Relaxed structures from a DFT study of interstitial Si at the perfect 60° dislocation in Si (Fd-3m)

They can include metastable forms and reference structures, such as a clean host or a free molecule. Learned potentials proposed many of the starting structures, and made any amorphous part.

The defect in the dipole's cell (Si577, charge -2), relaxed in r2SCAN:
577
Lattice="18.2425 -18.9558 -1.0481 21.6862 18.9558 0.6063 0 0 15.3992" pbc="T T T"
Si 30.053 -2.091 -0.27
Si 23.828 -0.405 -0.17
Si 17.606 -2.76 -0.062
Si 25.97 0.449 -0.148
Si 19.845 -16.202 0.008
Si 22.121 -15.405 0.021
Si 22.237 -5.927 0.049
Si 15.46 -3.599 0.006
Si 22.054 -3.562 -0.032
Si 24.248 -2.751 -0.018
Si 15.558 -15.384 0.062
Si 15.67 -13.048 0.132
Si 22.271 -13.044 0.07
Si 24.537 -12.29 0.112
Si 17.869 -12.234 0.087
Si 17.892 -9.881 0.105
Si 24.558 -9.909 0.108
Si 20.098 -9.082 0.081
Si 13.49 -6.84 0.142
Si 20.031 -6.721 0.05
Si 26.753 -6.734 0.12
Si 15.629 -5.952 0.085
Si 28.429 -3.604 0.06
Si 11.289 -3.184 0.14
Si 13.534 -9.158 0.172
Si 26.801 -9.127 0.168
Si 28.988 -5.907 0.189
Si 11.334 -9.893 0.337
Si 10.89 -0.934 0.328
Si 32.182 -2.417 0.418
Si 9.119 -6.148 0.476
Si 38.834 -0.426 0.516
Si 32.54 -0.111 0.488
Si 34.743 0.528 0.544
Si 6.905 -6.795 0.595
Si 9.134 -3.861 0.585
Si 35.035 2.836 0.723
Si 4.988 -2.741 0.752
Si 30.796 3.828 0.91
Si 33.025 6.756 0.876
Si 5.44 -0.406 0.966
Si 7.711 0.317 1.034
Si 1.171 0.414 0.972
Si 30.807 6.115 0.994
Si 8.407 2.625 1.133
Si 28.595 9.852 1.126
Si 28.667 3.035 1.241
Si 10.843 3.296 1.342
Si 10.843 5.75 1.297
Si 26.471 6.747 1.27
Si 13.085 9.069 1.317
Si 26.409 9.081 1.274
Si 24.3 13.066 1.343
Si 29.134 0.773 1.364
Si 17.676 5.915 1.433
Si 24.305 5.924 1.384
Si 13.094 6.642 1.361
Si 19.889 6.708 1.427
Si 19.836 9.071 1.4
Si 15.342 9.867 1.379
Si 22.048 9.874 1.37
Si 22.094 12.234 1.393
Si 15.399 12.261 1.381
Si 17.673 13.024 1.417
Si 24.46 15.419 1.416
Si 15.621 2.729 1.496
Si 22.316 2.745 1.534
Si 17.829 3.549 1.514
Si 24.471 3.573 1.463
Si 17.876 15.39 1.472
Si 20.149 16.19 1.479
Si 13.969 -0.455 1.675
Si 20.527 -0.411 1.731
Si 16.107 0.391 1.664
Si 22.706 0.401 1.738
Si 27.16 -0.321 1.825
Si 18.726 -3.568 1.883
Si 14.362 -2.808 1.925
Si 20.903 -2.761 1.875
Si 16.559 -16.231 1.974
Si 18.789 -15.398 1.95
Si 18.942 -13.039 2.004
Si 21.175 -12.24 1.999
Si 21.208 -9.875 2.009
Si 16.792 -9.097 2.037
Si 23.441 -9.091 2.026
Si 16.725 -6.744 2.012
Si 23.385 -6.714 1.99
Si 18.906 -5.928 1.969
Si 25.611 -5.905 2.031
Si 12.354 -3.912 2.044
Si 25.403 -3.526 1.986
Si 27.608 -2.667 2.046
Si 14.591 -12.259 2.069
Si 14.61 -9.924 2.095
Si 27.967 -9.921 2.113
Si 30.214 -6.617 2.145
Si 12.426 -6.194 2.12
Si 32.521 -5.865 2.243
Si 10.231 -9.171 2.299
Si 31.308 0.698 2.338
Si 10.221 -6.869 2.361
Si 32.788 -3.488 2.389
Si 35.098 -2.755 2.397
Si 5.86 -5.966 2.542
Si 8.117 -2.95 2.544
Si 35.599 -0.416 2.475
Si 37.846 0.383 2.48
Si 5.932 -3.636 2.644
Si 33.994 3.626 2.68
Si 10.842 -0.899 2.773
Si 31.787 2.951 2.776
Si 34.069 5.953 2.776
Si 2.211 -0.395 2.9
Si 4.489 0.413 2.937
Si 8.565 -0.666 2.954
Si 4.97 2.747 2.995
Si 29.716 6.818 2.965
Si 29.691 9.122 3.028
Si 7.309 3.471 3.061
Si 7.424 5.859 3.095
Si 27.56 6 3.199
Si 9.711 6.603 3.2
Si 11.96 9.907 3.226
Si 25.319 9.908 3.194
Si 25.344 12.242 3.244
Si 12.148 2.629 3.322
Si 27.67 3.665 3.278
Si 14.284 5.882 3.307
Si 16.519 6.695 3.345
Si 23.198 6.723 3.306
Si 16.48 9.074 3.312
Si 23.139 9.076 3.286
Si 18.719 9.86 3.325
Si 18.775 12.227 3.34
Si 21.014 13.029 3.33
Si 25.562 2.783 3.411
Si 14.394 3.498 3.384
Si 21.178 3.556 3.439
Si 21.011 5.915 3.356
Si 21.209 15.387 3.396
Si 23.442 16.227 3.37
Si 12.682 0.308 3.502
Si 18.992 2.752 3.461
Si 17.213 -0.419 3.633
Si 19.376 0.405 3.628
Si 23.889 -0.396 3.702
Si 26.055 0.469 3.727
Si 22.041 -3.561 3.836
Si 17.613 -2.764 3.799
Si 19.856 -16.194 3.866
Si 15.501 -15.431 3.908
Si 22.127 -15.387 3.874
Si 22.285 -13.024 3.922
Si 17.851 -12.253 3.938
Si 20.092 -9.087 3.932
Si 20.029 -6.724 3.9
Si 15.628 -5.955 3.942
Si 22.236 -5.926 3.903
Si 15.47 -3.6 3.853
Si 11.211 -3.001 3.851
Si 24.235 -2.748 3.872
Si 15.644 -13.078 3.975
Si 24.553 -12.26 3.961
Si 17.884 -9.893 3.956
Si 24.59 -9.87 3.958
Si 26.844 -9.072 4.019
Si 13.503 -6.874 4.048
Si 26.823 -6.649 3.973
Si 29.077 -5.762 4.04
Si 29.065 -3.32 3.957
Si 13.54 -9.184 4.053
Si 11.334 -9.904 4.194
Si 31.529 -2.629 4.208
Si 9.128 -6.099 4.313
Si 32.158 -0.309 4.264
Si 6.915 -6.759 4.438
Si 9.128 -3.799 4.407
Si 38.865 -0.433 4.391
Si 34.482 0.411 4.358
Si 5.014 -2.743 4.618
Si 34.961 2.741 4.571
Si 33.021 6.744 4.736
Si 1.173 0.423 4.83
Si 30.819 3.788 4.773
Si 5.543 -0.419 4.859
Si 30.805 6.085 4.856
Si 7.883 0.295 4.972
Si 8.441 2.63 4.994
Si 28.596 9.888 4.974
Si 26.436 6.833 5.09
Si 26.395 9.148 5.103
Si 10.858 3.303 5.201
Si 10.85 5.753 5.153
Si 24.299 5.938 5.228
Si 13.098 6.641 5.214
Si 13.086 9.065 5.171
Si 19.835 9.072 5.25
Si 15.342 9.867 5.229
Si 22.048 9.876 5.218
Si 22.096 12.236 5.245
Si 15.388 12.26 5.23
Si 24.306 13.062 5.193
Si 15.609 2.73 5.342
Si 28.728 2.962 5.264
Si 24.452 3.584 5.321
Si 17.672 5.913 5.284
Si 19.887 6.707 5.277
Si 17.67 13.017 5.27
Si 24.475 15.417 5.276
Si 20.166 16.186 5.346
Si 22.301 2.755 5.381
Si 17.824 3.545 5.364
Si 17.906 15.377 5.354
Si 13.835 -0.498 5.498
Si 16.002 0.382 5.5
Si 20.533 -0.409 5.569
Si 22.696 0.412 5.568
Si 18.724 -3.571 5.742
Si 20.898 -2.759 5.735
Si 27.245 -0.318 5.708
Si 16.541 -16.235 5.818
Si 18.778 -15.4 5.798
Si 21.176 -12.236 5.85
Si 23.404 -6.701 5.838
Si 18.912 -5.929 5.821
Si 12.276 -3.74 5.806
Si 25.521 -3.504 5.794
Si 14.358 -2.808 5.761
Si 18.939 -13.041 5.854
Si 14.601 -12.279 5.923
Si 21.216 -9.869 5.858
Si 16.795 -9.097 5.888
Si 23.452 -9.079 5.875
Si 16.732 -6.743 5.863
Si 12.377 -6.064 5.936
Si 25.639 -5.885 5.878
Si 27.782 -2.639 5.853
Si 14.626 -9.954 5.955
Si 27.975 -9.909 5.964
Si 30.225 -6.606 5.993
Si 10.235 -9.145 6.141
Si 32.516 -5.866 6.101
Si 32.646 -3.478 6.149
Si 10.212 -6.842 6.202
Si 35.005 -2.756 6.201
Si 31.397 0.654 6.248
Si 35.516 -0.425 6.277
Si 37.794 0.383 6.302
Si 5.878 -5.954 6.399
Si 8.185 -2.946 6.416
Si 29.111 0.882 6.401
Si 5.984 -3.624 6.506
Si 34.017 3.621 6.537
Si 31.827 2.942 6.64
Si 34.08 5.948 6.629
Si 2.199 -0.398 6.738
Si 4.454 0.426 6.75
Si 4.973 2.754 6.838
Si 29.71 6.848 6.805
Si 8.773 -0.722 6.911
Si 7.312 3.489 6.902
Si 7.428 5.875 6.94
Si 29.696 9.148 6.868
Si 27.504 6.165 7.023
Si 9.713 6.615 7.048
Si 27.587 3.88 7.074
Si 23.14 9.084 7.134
Si 11.962 9.915 7.075
Si 25.321 9.919 7.053
Si 25.357 12.252 7.097
Si 12.153 2.598 7.182
Si 25.565 2.799 7.25
Si 14.392 3.488 7.239
Si 14.283 5.874 7.161
Si 21.013 5.917 7.206
Si 16.516 6.693 7.197
Si 23.198 6.731 7.156
Si 16.476 9.073 7.164
Si 18.717 9.855 7.177
Si 18.768 12.221 7.193
Si 21.009 13.022 7.182
Si 23.435 16.222 7.22
Si 18.991 2.754 7.31
Si 21.177 3.558 7.294
Si 21.208 15.379 7.256
Si 17.209 -0.412 7.45
Si 12.749 0.284 7.428
Si 23.823 -0.393 7.531
Si 19.386 0.408 7.463
Si 25.966 0.452 7.538
Si 17.586 -2.758 7.636
Si 19.851 -16.2 7.711
Si 22.128 -15.393 7.723
Si 20.036 -6.72 7.75
Si 22.246 -5.919 7.749
Si 15.446 -3.597 7.705
Si 22.086 -3.554 7.664
Si 24.299 -2.733 7.684
Si 15.504 -15.437 7.767
Si 15.646 -13.085 7.834
Si 22.287 -13.027 7.771
Si 17.851 -12.251 7.787
Si 24.556 -12.261 7.812
Si 17.887 -9.892 7.806
Si 24.595 -9.867 7.809
Si 20.096 -9.083 7.781
Si 13.488 -6.836 7.842
Si 26.837 -6.638 7.825
Si 15.625 -5.949 7.785
Si 11.29 -3.179 7.841
Si 13.534 -9.153 7.871
Si 26.849 -9.064 7.87
Si 29.091 -5.747 7.895
Si 29.089 -3.295 7.851
Si 11.336 -9.882 8.037
Si 10.892 -0.93 8.03
Si 31.545 -2.628 8.08
Si 9.121 -6.139 8.177
Si 38.829 -0.431 8.225
Si 32.246 -0.32 8.175
Si 34.528 0.394 8.23
Si 6.906 -6.78 8.296
Si 9.136 -3.853 8.285
Si 34.97 2.73 8.43
Si 5.001 -2.743 8.451
Si 30.802 3.841 8.594
Si 33.026 6.768 8.574
Si 5.45 -0.408 8.666
Si 7.718 0.317 8.733
Si 1.169 0.415 8.678
Si 30.81 6.129 8.692
Si 8.412 2.626 8.832
Si 28.592 9.871 8.83
Si 29.062 0.936 8.857
Si 28.631 3.188 8.997
Si 10.845 3.298 9.042
Si 10.846 5.751 8.997
Si 26.422 6.849 8.98
Si 13.085 9.068 9.02
Si 26.385 9.156 8.974
Si 24.304 13.058 9.043
Si 17.676 5.917 9.133
Si 24.293 5.941 9.079
Si 13.095 6.642 9.062
Si 19.89 6.708 9.129
Si 19.837 9.069 9.1
Si 15.34 9.87 9.081
Si 22.05 9.871 9.071
Si 22.096 12.229 9.092
Si 15.384 12.266 9.089
Si 17.66 13.022 9.12
Si 24.479 15.41 9.113
Si 15.621 2.73 9.197
Si 22.309 2.755 9.233
Si 17.828 3.552 9.215
Si 24.459 3.59 9.168
Si 17.835 15.389 9.179
Si 20.125 16.188 9.181
Si 13.969 -0.453 9.377
Si 20.54 -0.4 9.432
Si 16.107 0.393 9.367
Si 20.888 -2.755 9.546
Si 27.206 -0.272 9.486
Si 22.724 0.418 9.45
Si 18.779 -15.399 9.645
Si 18.716 -3.566 9.566
Si 25.522 -3.485 9.642
Si 14.358 -2.804 9.628
Si 16.544 -16.24 9.671
Si 18.941 -13.039 9.7
Si 21.177 -12.233 9.695
Si 21.218 -9.866 9.705
Si 16.788 -9.099 9.734
Si 23.454 -9.073 9.722
Si 16.722 -6.746 9.709
Si 23.409 -6.693 9.684
Si 18.902 -5.926 9.663
Si 25.642 -5.871 9.723
Si 12.352 -3.908 9.746
Si 27.773 -2.596 9.718
Si 14.58 -12.266 9.764
Si 14.606 -9.929 9.792
Si 27.974 -9.913 9.813
Si 30.222 -6.608 9.849
Si 12.428 -6.189 9.82
Si 10.234 -9.157 9.999
Si 32.511 -5.86 9.964
Si 32.621 -3.471 10.041
Si 31.181 0.722 9.989
Si 10.223 -6.859 10.062
Si 34.991 -2.757 10.066
Si 5.861 -5.964 10.248
Si 8.121 -2.949 10.248
Si 35.521 -0.429 10.156
Si 37.792 0.38 10.162
Si 5.937 -3.636 10.347
Si 33.968 3.612 10.365
Si 10.845 -0.899 10.476
Si 31.761 2.948 10.469
Si 34.061 5.941 10.468
Si 2.223 -0.4 10.593
Si 4.497 0.414 10.633
Si 8.568 -0.666 10.655
Si 4.976 2.748 10.691
Si 29.715 6.842 10.661
Si 29.697 9.139 10.725
Si 7.313 3.474 10.758
Si 7.429 5.864 10.792
Si 27.528 6.112 10.878
Si 9.713 6.608 10.898
Si 11.96 9.913 10.926
Si 25.315 9.919 10.921
Si 12.15 2.629 11.023
Si 27.659 3.822 11.012
Si 14.286 5.881 11.007
Si 16.52 6.696 11.047
Si 23.197 6.724 11.013
Si 16.479 9.076 11.014
Si 23.138 9.077 10.99
Si 18.72 9.856 11.024
Si 18.773 12.222 11.037
Si 25.344 12.248 10.957
Si 21.015 13.023 11.027
Si 25.591 2.834 11.097
Si 14.395 3.498 11.085
Si 21.178 3.558 11.144
Si 21.011 5.916 11.06
Si 21.225 15.381 11.074
Si 23.456 16.22 11.058
Si 12.684 0.309 11.204
Si 18.993 2.753 11.161
Si 17.217 -0.419 11.332
Si 19.381 0.406 11.328
Si 23.965 -0.354 11.399
Si 26.166 0.533 11.435
Si 15.47 -3.603 11.55
Si 22.031 -3.548 11.48
Si 17.614 -2.765 11.492
Si 24.217 -2.725 11.48
Si 19.855 -16.195 11.554
Si 15.485 -15.433 11.602
Si 22.127 -15.388 11.566
Si 22.284 -13.025 11.617
Si 17.847 -12.253 11.632
Si 20.091 -9.085 11.626
Si 20.03 -6.72 11.591
Si 15.626 -5.959 11.639
Si 22.236 -5.917 11.588
Si 11.213 -3 11.557
Si 15.638 -13.079 11.669
Si 24.552 -12.261 11.656
Si 17.883 -9.893 11.651
Si 24.588 -9.872 11.655
Si 13.531 -9.193 11.749
Si 26.841 -9.072 11.716
Si 13.5 -6.881 11.746
Si 26.819 -6.65 11.672
Si 29.068 -5.756 11.741
Si 29.023 -3.312 11.734
Si 11.324 -9.924 11.888
Si 9.129 -6.098 12.017
Si 31.488 -2.605 11.987
Si 32.061 -0.266 11.961
Si 34.424 0.418 12.045
Si 6.916 -6.761 12.142
Si 9.129 -3.798 12.113
Si 38.858 -0.432 12.056
Si 5.014 -2.744 12.318
Si 34.937 2.744 12.262
Si 30.684 3.726 12.437
Si 32.994 6.72 12.423
Si 1.169 0.422 12.508
Si 30.781 6.031 12.534
Si 5.544 -0.42 12.557
Si 7.884 0.294 12.672
Si 8.442 2.63 12.692
Si 28.649 2.667 12.75
Si 28.598 9.885 12.678
Si 26.446 6.827 12.827
Si 26.399 9.142 12.828
Si 10.859 3.303 12.9
Si 10.85 5.753 12.85
Si 24.306 5.935 12.932
Si 13.099 6.642 12.912
Si 13.087 9.066 12.869
Si 15.342 9.871 12.931
Si 22.049 9.873 12.923
Si 22.097 12.233 12.945
Si 15.387 12.266 12.939
Si 24.307 13.059 12.905
Si 15.61 2.728 13.043
Si 24.462 3.58 13.019
Si 17.673 5.911 12.985
Si 19.888 6.705 12.981
Si 19.836 9.07 12.951
Si 17.671 13.019 12.965
Si 17.916 15.379 12.981
Si 24.476 15.415 12.977
Si 20.174 16.184 13.003
Si 22.31 2.756 13.081
Si 17.826 3.543 13.066
Si 13.837 -0.502 13.197
Si 16.003 0.379 13.199
Si 20.553 -0.407 13.26
Si 22.722 0.415 13.259
Si 18.735 -3.569 13.43
Si 25.321 -3.554 13.413
Si 20.911 -2.757 13.412
Si 27.277 -0.309 13.445
Si 16.547 -16.227 13.505
Si 18.782 -15.401 13.488
Si 18.936 -13.042 13.547
Si 21.169 -12.246 13.544
Si 23.37 -6.729 13.529
Si 18.915 -5.927 13.516
Si 12.281 -3.747 13.508
Si 14.364 -2.813 13.463
Si 27.485 -2.713 13.475
Si 14.601 -12.273 13.618
Si 21.201 -9.882 13.552
Si 16.797 -9.095 13.584
Si 23.432 -9.102 13.569
Si 16.735 -6.741 13.56
Si 12.375 -6.073 13.636
Si 25.59 -5.921 13.562
Si 14.626 -9.949 13.65
Si 27.969 -9.913 13.661
Si 30.221 -6.603 13.687
Si 10.23 -9.163 13.838
Si 32.527 -5.846 13.815
Si 32.814 -3.458 13.805
Si 10.21 -6.857 13.9
Si 35.122 -2.746 13.854
Si 35.544 -0.398 13.944
Si 37.816 0.39 13.976
Si 31.461 0.74 13.993
Si 5.877 -5.958 14.103
Si 8.18 -2.948 14.12
Si 5.977 -3.626 14.21
Si 33.998 3.637 14.225
Si 31.783 3.016 14.317
Si 34.077 5.958 14.318
Si 2.19 -0.394 14.425
Si 4.449 0.424 14.443
Si 29.344 0.051 14.526
Si 4.969 2.752 14.533
Si 29.71 6.812 14.491
Si 8.769 -0.724 14.613
Si 7.309 3.486 14.598
Si 27.673 3.693 14.65
Si 7.424 5.87 14.637
Si 29.693 9.117 14.565
Si 27.545 6.011 14.705
Si 9.711 6.611 14.745
Si 23.143 9.077 14.84
Si 11.963 9.917 14.771
Si 25.329 9.902 14.776
Si 25.359 12.241 14.81
Si 12.152 2.597 14.881
Si 25.582 2.786 14.946
Si 14.391 3.487 14.938
Si 14.282 5.874 14.859
Si 21.017 5.914 14.91
Si 16.516 6.691 14.896
Si 23.205 6.724 14.861
Si 16.478 9.071 14.862
Si 18.717 9.857 14.875
Si 18.772 12.224 14.887
Si 21.01 13.024 14.878
Si 21.2 15.382 14.936
Si 23.428 16.226 14.91
Si 18.997 2.75 15.011
Si 21.183 3.554 14.995
Si 17.213 -0.416 15.146
Si 12.748 0.28 15.126
Si 19.391 0.402 15.154
